Simulation summary

* Cs2IBr8 (P-1, no. 2): r²SCAN+rVV10 dNN(Br–Br) 2.61 Å, shortest I–Br bond length 2.69 Å, shortest Cs–Br bond length 3.56 Å
* Ca6In2NS (Fm-3m, no. 225): r²SCAN+rVV10 shortest Ca–N bond length 2.40 Å, shortest Ca–S bond length 2.72 Å, shortest Ca–In bond length 3.62 Å
* Ba6P2NS (P21/c): r²SCAN+rVV10 shortest Ba–N bond length 2.73 Å, shortest Ba–S bond length 3.07 Å, shortest Ba–P bond length 3.23 Å
* CuCm4O7 (C2/m, no. 12): r2SCAN shortest Cu–O bond length 1.93 Å, shortest Cm–O bond length 2.23 Å
* Y10Si3Sb3 (P-62m, no. 189): r2SCAN shortest Y–Si bond length 2.96 Å, shortest Y–Sb bond length 3.00 Å, dNN(Y–Y) 3.07 Å
* Sr2Al3O6F (P-1, no. 2): r2SCAN shortest Al–O bond length 1.74 Å, shortest Sr–F bond length 2.40 Å, shortest Sr–O bond length 2.50 Å
* Ca3Al2Sn3 (Pnma): r2SCAN shortest Al–Sn bond length 2.74 Å, shortest Ca–Sn bond length 3.16 Å, shortest Ca–Al bond length 3.18 Å
* C8H8Br2CoN4 (I4122, no. 98): r²SCAN+rVV10 shortest C–H bond length 1.08 Å, shortest C–N bond length 1.34 Å, shortest Co–N bond length 2.17 Å, shortest Co–Br bond length 2.58 Å